Simulation summary

## HfF$_4$(100) surface with one added formula unit of HfF$_4$, reaction Hf* + 4 F* + SiBr4(g) → HfF3Br(g) + SiFBr3(g) at the added Hf atom (originally bonded to 6 F), lateral cell area of 1.52 nm²
ωB97M-V//r2SCAN+rVV10 results
remark: r2SCAN+rVV10 missed its lab check on which materials etch
overall reaction energy, normalised to the number of atoms removed: 1.81 eV

## α-AlF$_3$(01$\bar{1}$2) at the pentacoordinated surface site, reaction Al* + 3 F* + 2 H2(g) → Al vacancy + AlH2F(g) + 2 HF(g) at a top Al atom (originally bonded to 5 F), lateral cell area of 1.92 nm²
rev-vdW-DF2//r2SCAN+rVV10 results
remark: r2SCAN+rVV10 missed its lab check on which materials etch
overall reaction energy, normalised to the number of atoms removed: 8.04 eV

## fluorinated m-HfO$_2$($\bar{1}$11) with 18.3 F/nm², reaction Hf* + 4 F* + NH3(g) → Hf vacancy + HfF3(NH2)(g) + HF(g) at a top Hf atom (originally bonded to already come out onto the surface, 6.3 Å from its site, and has 6 F), 1.31 nm² supercell with the surface rebuilt
HSE06-D3(BJ)//r2SCAN+rVV10 results
remark: r2SCAN+rVV10 missed its lab check on which materials etch; the surface has many rebuilt forms, and lower ones may exist; the surface is metastable, as it has a lower form
overall reaction energy, normalised to the number of atoms removed: 3.75 eV

## bulk ZnO crystal in P63mc, etch reaction ZnO(s) + 2 HCl(g) + 2 NMe3(g) → ZnCl2(NMe3)2(g) + H2O(g)
HSE06-D3(BJ)//r2SCAN+rVV10 results
remark: only r2SCAN+rVV10 has a lab check's verdict
overall reaction energy, normalised to the number of atoms removed: -2.08 eV

## β-ZrF$_4$ (100) facet, reaction Zr* + 4 F* + HNMe2(g) → Zr vacancy + ZrF3(NMe2)(g) + HF(g) at a top Zr atom (originally bonded to 6 F), lateral cell area of 1.54 nm²
r2SCAN+rVV10 results
remark: this method missed its lab check on which materials etch
overall reaction energy, normalised to the number of atoms removed: 4.58 eV

## (0001) LaF$_3$, reaction La* + 3 F* + 2 C2H6(g) → La vacancy + LaF(C2H5)2(g) + 2 HF(g) at a top La atom (originally bonded to 9 F), lateral cell area of 1.33 nm²
ωB97M-V//r2SCAN+rVV10 results
remark: r2SCAN+rVV10 missed its lab check on which materials etch
overall reaction energy, normalised to the number of atoms removed: 12.07 eV

## ScF$_3$(100), fivefold site, reaction Sc* + 3 F* + 3 SiCl4(g) → Sc vacancy + ScCl3(g) + 3 SiFCl3(g) at a top Sc atom (originally bonded to 5 F), lateral cell area of 1.62 nm²
ωB97M-V//r2SCAN+rVV10 results
remark: r2SCAN+rVV10 missed its lab check on which materials etch; the vacancy's form may be peculiar to r2SCAN+rVV10
overall reaction energy, normalised to the number of atoms removed: 4.30 eV

## fluorinated m-ZrO$_2$($\bar{1}$11) with 18.0 F/nm², reaction Zr* + 4 F* + 3 HCl(g) → Zr vacancy + ZrFCl3(g) + 3 HF(g) at a top Zr atom (originally bonded to already come out onto the surface, 6.4 Å from its site, and has 6 F), 1.33 nm² supercell with the surface rebuilt
HSE06-D3(BJ)//r2SCAN+rVV10 results
remark: r2SCAN+rVV10 missed its lab check on which materials etch; the surface has many rebuilt forms, and lower ones may exist; the surface is metastable, as it has a lower form
overall reaction energy, normalised to the number of atoms removed: 2.89 eV

## (01$\bar{1}$2) InF$_3$, reaction In* + 3 F* + H(Me2amd)(g) → In vacancy + InF2(Me2amd)(g) + HF(g) (Me2amd = N,N'-dimethylacetamidinate) at a top In atom (originally bonded to 6 F), lateral cell area of 1.17 nm²
r2SCAN+rVV10 results
remark: this method missed its lab check on which materials etch
overall reaction energy, normalised to the number of atoms removed: 4.31 eV

## β-ZrF$_4$ (100) facet, reaction Zr* + 4 F* + 4 SiI4(g) → Zr vacancy + ZrI4(g) + 4 SiFI3(g) at a top Zr atom (originally bonded to 6 F), lateral cell area of 1.54 nm²
HSE06-D3(BJ)//r2SCAN+rVV10 results
remark: r2SCAN+rVV10 missed its lab check on which materials etch
overall reaction energy, normalised to the number of atoms removed: 2.34 eV

## CoCl$_2$(10$\bar{1}$4) surface with one added formula unit of CoCl$_2$, reaction Co* + 2 Cl* + TMEDA(g) → CoCl2(TMEDA)(g) (TMEDA = tetramethylethylenediamine) at the added Co atom (originally bonded to 4 Cl), lateral cell area of 1.49 nm²
r2SCAN+rVV10 results
remark: not checked against measurements
overall reaction energy, normalised to the number of atoms removed: -0.97 eV

## bulk NiCl$_2$ crystal in R-3m, etch reaction NiCl2(s) + 2 Hdmae(g) → Ni(dmae)2(g) + 2 HCl(g) (dmae = 2-dimethylaminoethoxide)
r2SCAN+rVV10 results
remark: another spin state is close in energy
overall reaction energy, normalised to the number of atoms removed: 2.20 eV

## bulk SnF$_4$ crystal in I4/mmm, etch reaction SnF4(s) + 2 HCl(g) → SnF2Cl2(g) + 2 HF(g)
rev-vdW-DF2//r2SCAN+rVV10 results
remark: only r2SCAN+rVV10 has a lab check's verdict
overall reaction energy, normalised to the number of atoms removed: 0.67 eV

## GaF$_3$(01$\bar{1}$2), fivefold site, reaction Ga* + 3 F* + 2 CH3OH(g) → Ga vacancy + GaF(OCH3)2(g) + 2 HF(g) at a top Ga atom (originally bonded to 5 F), lateral cell area of 2.01 nm²
ωB97M-V//r2SCAN+rVV10 results
remark: r2SCAN+rVV10 missed its lab check on which materials etch
overall reaction energy, normalised to the number of atoms removed: 5.02 eV

## clean α-Al$_2$O$_3$(0001), reaction Al* + 3 CH3COOH(g) → Al vacancy holding 3 H + Al(CH3COO)3(g) at a top Al atom (originally bonded to 3 O), lateral cell area of 1.37 nm²
RPBE//r2SCAN+rVV10 results
remark: r2SCAN+rVV10 missed its lab check on which materials etch
overall reaction energy, normalised to the number of atoms removed: -1.68 eV

## (010) surface of fluorinated β-Ga$_2$O$_3$, 11.6 F atoms/nm², reaction Ga* + 3 F* + PEt3(g) → Ga vacancy + GaF3(PEt3)(g) at a top Ga atom (originally bonded to 3 F and 2 O), lateral cell area of 1.37 nm²
RPBE//r2SCAN+rVV10 results
remark: not checked against measurements; the surface is metastable, as it has a lower form
overall reaction energy, normalised to the number of atoms removed: 0.76 eV